At the LC-ωPBE-D3(BJ)/SMD//B3LYP-D4 with no outer waters level, the aqueous equilibrium [Al(C2O4)(H2O)4]⁺ + C2O4²⁻ ⇌ [Al(C2O4)2(H2O)2]⁻ + 2 H2O (ligand, in any protonation state: oxalate) (remark: the same calculation in ωB97M-V/SMD missed its lab check; the method's mean absolute error on like measurements is 8.8 log units) shows a base-10 logarithm of the binding constant K at 25 °C of 20.7. At the LC-ωPBE-D3(BJ)/SMD//B3LYP-D4 with no outer waters level, the aqueous equilibrium [Ru(H2O)6]³⁺ + S2O3²⁻ ⇌ [Ru(S2O3)(H2O)5]⁺ + H2O (ligand, in any protonation state: thiosulfate) (remark: the same calculation in ωB97M-V/SMD missed its lab check; the method's mean absolute error on like measurements is 8.8 log units) shows a base-10 logarithm of the binding constant K at 25 °C of 28.1. According to PBE0-D3(BJ)/SMD//B3LYP-D4 with 12 explicit outer waters, the solution-phase equilibrium C2H3O3⁻ + [Co(H2O)6]²⁺ ⇌ [Co(C2H3O3)(H2O)4]⁺ + 2 H2O (solvent: water) (ligand, in any protonation state: glycolate) (remark: the same calculation in ωB97M-V/SMD missed its lab check; the method's mean absolute error on like measurements is 2.2 log units) has a base-10 logarithm of the binding constant K at 25 °C of 7.8. According to ωB97M-V/SMD//B3LYP-D4 with 12 explicit outer waters, the reaction [Co(H2O)6]³⁺ + C3H4N2 ⇌ [Co(C3H4N2)(H2O)5]³⁺ + H2O in aqueous solution (ligand, in any protonation state: imidazole) (remark: this method missed its lab check; the method's mean absolute error on like measurements is 1.8 log units; a ligand is largely a radical, so the oxidation state is only formal; a species may have a lower form) has a base-10 logarithm of the binding constant K at 25 °C of 0.1 and a standard Gibbs energy of reaction (ΔrG°) at 25 °C of -0.8 kJ/mol. At the ωB97M-V/SMD//B3LYP-D4 with 12 explicit outer waters level, the aqueous complexation reaction [Bi(H2O)8]³⁺ + C6H4N3⁻ = [Bi(C6H5N3)(OH)(H2O)6]²⁺ + H2O (ligand, in any protonation state: benzotriazole) (remark: this method missed its lab check; the method's mean absolute error on like measurements is 1.8 log units) shows a base-10 logarithm of the binding constant K at 25 °C of 6.0 and a standard Gibbs energy of reaction (ΔrG°) at 25 °C of -34.0 kJ/mol. According to ωB97M-V/SMD//B3LYP-D4 with no outer waters, the aqueous equilibrium [Al(H2O)6]³⁺ + C7H5O2⁻ ⇌ [Al(C7H5O2)(H2O)5]²⁺ + H2O (ligand, in any protonation state: benzoate) (remark: this method missed its lab check; the method's mean absolute error on like measurements is 8.1 log units) has a base-10 logarithm of the binding constant K at 25 °C of 12.9 and a standard Gibbs energy of reaction (ΔrG°) at 25 °C of -73.6 kJ/mol. According to r2SCAN-D4/SMD//B3LYP-D4 with no outer waters, the reaction [Fe(H2O)6]³⁺ + C3H10N2 ⇌ [Fe(C3H11N2)(OH)(H2O)4]³⁺ + H2O in aqueous solution (ligand, in any protonation state: 1,3-diaminopropane) (remark: the same calculation in ωB97M-V/SMD missed its lab check; the method's mean absolute error on like measurements is 8.8 log units) has a base-10 logarithm of the binding constant K at 25 °C of 21.5. At the PBE0-D3(BJ)/SMD//B3LYP-D4 with 12 explicit outer waters level, the reaction [Zn(H2O)6]²⁺ + C2H6O7P2²⁻ ⇌ [Zn(C2H6O7P2)(H2O)4] + 2 H2O in aqueous solution (ligand, in any protonation state: 1-hydroxyethane-1,1-diphosphonate) (remark: the same calculation in ωB97M-V/SMD missed its lab check; the method's mean absolute error on like measurements is 2.2 log units) shows a base-10 logarithm of the binding constant K at 25 °C of 5.8. At the ωB97M-V/SMD//B3LYP-D4 with no outer waters level, the aqueous complexation reaction [Ga(H2O)6]³⁺ + C3H3N2⁻ = [Ga(C3H4N2)(OH)(H2O)4]²⁺ + H2O (ligand, in any protonation state: imidazole) (remark: this method missed its lab check; the method's mean absolute error on like measurements is 8.1 log units) shows a base-10 logarithm of the binding constant K at 25 °C of 27.0 and a standard Gibbs energy of reaction (ΔrG°) at 25 °C of -153.8 kJ/mol. At the r2SCAN-D4/SMD//B3LYP-D4 with no outer waters level, [Al(H2O)6]^3+ + SO3^2- = [Al(HSO3)(OH)(H2O)4]^+ + H2O (aqueous) (ligand, in any protonation state: sulfite) (remark: the same calculation in ωB97M-V/SMD missed its lab check; the method's mean absolute error on like measurements is 8.8 log units) shows a base-10 logarithm of the binding constant K at 25 °C of 26.7. According to LC-ωPBE-D3(BJ)/SMD//B3LYP-D4 with no outer waters, the aqueous equilibrium [Co(H2O)6]³⁺ + NH3 ⇌ [Co(NH3)(H2O)5]³⁺ + H2O (remark: the same calculation in ωB97M-V/SMD missed its lab check; the method's mean absolute error on like measurements is 8.8 log units) has a base-10 logarithm of the binding constant K at 25 °C of 13.6. According to ωB97M-V/SMD//B3LYP-D4 with 12 explicit outer waters, the aqueous-phase ligand exchange [Co(C6H4O2)(H2O)4] + C6H4O2²⁻ → [Co(C6H4O2)2]²⁻ + 4 H2O (ligand, in any protonation state: catecholate) (remark: this method missed its lab check; the method's mean absolute error on like measurements is 1.8 log units) has a base-10 logarithm of the binding constant K at 25 °C of 3.4 and a standard Gibbs energy of reaction (ΔrG°) at 25 °C of -19.7 kJ/mol. According to ωB97M-V/C-PCM//B3LYP-D4 with no outer waters, the aqueous equilibrium [Fe(CN)2(H2O)4]⁺ + CN⁻ ⇌ [Fe(CN)3(H2O)3] + H2O (ligand, in any protonation state: cyanide) (remark: the same calculation in ωB97M-V/SMD missed its lab check) has a base-10 logarithm of the binding constant K at 25 °C of 16.5. According to r2SCAN-D4/SMD//B3LYP-D4 with 12 explicit outer waters, the reaction [MoCl5(H2O)]⁻ + Cl⁻ ⇌ [MoCl6]²⁻ + H2O in aqueous solution (remark: the same calculation in ωB97M-V/SMD missed its lab check; the method's mean absolute error on like measurements is 1.9 log units; a species may have a lower form) has a base-10 logarithm of the binding constant K at 25 °C of -6.8. According to LC-ωPBE-D3(BJ)/SMD//B3LYP-D4 with no outer waters, the aqueous equilibrium [Cu(H2O)4]⁺ + C5H8NO2⁻ ⇌ [Cu(C5H8NO2)(H2O)] + 3 H2O (ligand, in any protonation state: L-prolinate) (remark: the same calculation in ωB97M-V/SMD missed its lab check; the method's mean absolute error on like measurements is 8.8 log units) has a base-10 logarithm of the binding constant K at 25 °C of 13.2. At the LC-ωPBE-D3(BJ)/SMD//B3LYP-D4 with no outer waters level, the reaction [In(NH3)5(H2O)]³⁺ + NH3 ⇌ [In(NH3)6]³⁺ + H2O in aqueous solution (remark: the same calculation in ωB97M-V/SMD missed its lab check; the method's mean absolute error on like measurements is 8.8 log units) shows a base-10 logarithm of the binding constant K at 25 °C of 5.1.